Computed values

r2SCAN gives the (001) surface of VCoSi (Pnma) (ending in V over Si) a V magnetic moment (topmost sites, within atomic spheres) of 2.02 μ_B.
r2SCAN+U gives the (110) surface of Sr3CaMn2O8 (P4mm) (ending in half a plane of O over Sr3CaMn2O4) a Mn magnetic moment (topmost sites, within atomic spheres) of 2.39 μ_B.